Calculated properties

C4H4N4O2Zn (P21/c), (10-2) surface, ending in H over O, from the bulk band edges by HSE06 => ionization potential 8.21 eV
MgCd<sub>3</sub>O<sub>4</sub>(210) surface (P-43m), Cd (out of MgCd) termination above O, a half-occupied layer of Cd and O, from the bulk band edges by HSE06 => ionization potential 6.04 eV
Mg<sub>2</sub>HgSe<sub>3</sub>(33-1) surface (Cc), Mg<sub>2</sub>HgSe<sub>3</sub> termination above Mg<sub>2</sub>HgSe<sub>3</sub>, from the bulk band edges by HSE06 => ionization potential 6.49 eV
orthorhombic calcium hafnate(100) surface (Pnma), 2 O termination above CaO, from the bulk band edges by r2SCAN => ionization potential 6.78 eV
MgTiIrAl(111) surface (F-43m), a half-occupied layer of Mg termination above Ti, from the bulk band edges by HSE06 => ionization potential 3.69 eV
Sr<sub>2</sub>RuO<sub>5</sub>(100) surface (Pnma), 2 O termination above Sr (out of SrRu), O, Ru (out of SrRu) and SrO, from the bulk band edges by HSE06 => ionization potential 4.99 eV
La<sub>2</sub>MgO<sub>4</sub>(001) surface (I4/mmm), O termination above La, from the bulk band edges by r2SCAN => ionization potential 4.83 eV
Ba<sub>4</sub>WN<sub>4</sub>Cl<sub>2</sub>(100) surface (P2<sub>1</sub>/m), Ba termination above N, from the bulk band edges by HSE06 => ionization potential 3.49 eV
ScZrMoO<sub>6</sub>(110) surface (P4<sub>2</sub>nm), O termination above 2 O, from the bulk band edges by HSE06 => ionization potential 6.46 eV
C<sub>6</sub>H<sub>3</sub>Li<sub>2</sub>N<sub>3</sub>O<sub>7</sub>(10-1) surface (P2<sub>1</sub>), H (out of LiH) termination above H (out of NH), CO (out of LiCO<sub>2</sub>N), CH, a half-occupied layer of O, LiON (out of LiCO<sub>2</sub>N), C, O, N (out of NH), CON, Li (out of LiH) and O, from the bulk band edges by HSE06 => ionization potential 7.60 eV
cesium sulfamate (CsNH<sub>2</sub>SO<sub>3</sub>) (P2<sub>1</sub>/c), (10-2) face, a half-occupied layer of H termination above N, a half-occupied layer of H and O, from the bulk band edges by HSE06 => ionization potential 6.75 eV
Bi<sub>3</sub>ScSe<sub>6</sub>(10-1) surface (P2<sub>1</sub>/m), Bi (out of BiSe) termination above Se (out of BiSe) and Se, from the bulk band edges by HSE06 => ionization potential 4.74 eV